Calculated properties

| Formula | Space group | Theory | Result |
|---|---|---|---|
| keutschite (AgCu2AsS4) | - | r2SCAN | u_rms,∥c(S, 298 K) 0.114 Å; root mean square atomic displacement (S, ⊥ c, 298 K) 0.105 Å |
| W7Mo | R-3m | r2SCAN | u_rms,∥c(W, 298 K) 0.047 Å; root mean square atomic displacement (W, ⊥ c, 298 K) 0.046 Å; u_rms,∥c(Mo, 298 K) 0.049 Å; root mean square atomic displacement (Mo, ⊥ c, 298 K) 0.048 Å |
| CeFe2Si2 | I4/mmm | r2SCAN | u_rms,∥c(Ce, 298 K) 0.071 Å; root mean square atomic displacement (Ce, ⊥ c, 298 K) 0.064 Å; u_rms,∥c(Fe, 298 K) 0.067 Å; root mean square atomic displacement (Fe, ⊥ c, 298 K) 0.082 Å; u_rms,∥c(Si, 298 K) 0.076 Å; root mean square atomic displacement (Si, ⊥ c, 298 K) 0.074 Å |
| FrK4H5 | C2/m | r²SCAN+rVV10 | H rms displacement from equilibrium along a, ⟨u_a²⟩^(1/2), at 298 K 0.211 Å; b-axis RMS displacement of H at 298 K 0.210 Å; u_rms,∥c(H, 298 K) 0.213 Å |
| Zn2SnGeN4 | Pmn21 | r2SCAN | Zn rms displacement from equilibrium along a, ⟨u_a²⟩^(1/2), at 298 K 0.074 Å; b-axis RMS displacement of Zn at 298 K 0.070 Å; u_rms,∥c(Zn, 298 K) 0.073 Å; Sn rms displacement from equilibrium along a, ⟨u_a²⟩^(1/2), at 298 K 0.059 Å; b-axis RMS displacement of Sn at 298 K 0.062 Å; u_rms,∥c(Sn, 298 K) 0.062 Å |
| MnFeSiO4 | Pnma | r²SCAN+U | Mn rms displacement from equilibrium along a, ⟨u_a²⟩^(1/2), at 298 K 0.113 Å; b-axis RMS displacement of Mn at 298 K 0.081 Å; u_rms,∥c(Mn, 298 K) 0.075 Å; Fe rms displacement from equilibrium along a, ⟨u_a²⟩^(1/2), at 298 K 0.072 Å; b-axis RMS displacement of Fe at 298 K 0.079 Å; u_rms,∥c(Fe, 298 K) 0.081 Å |
| ordered Hg0.25Zn0.75O | Pmn21 | r2SCAN | O rms displacement from equilibrium along a, ⟨u_a²⟩^(1/2), at 298 K 0.095 Å; b-axis RMS displacement of O at 298 K 0.097 Å; u_rms,∥c(O, 298 K) 0.096 Å |
| Sr2ZnBiN | P21/m | r²SCAN+rVV10 | Sr rms displacement from equilibrium along a, ⟨u_a²⟩^(1/2), at 298 K 0.098 Å; b-axis RMS displacement of Sr at 298 K 0.102 Å; u_rms,∥c(Sr, 298 K) 0.098 Å; Zn rms displacement from equilibrium along a, ⟨u_a²⟩^(1/2), at 298 K 0.091 Å; b-axis RMS displacement of Zn at 298 K 0.096 Å; u_rms,∥c(Zn, 298 K) 0.123 Å |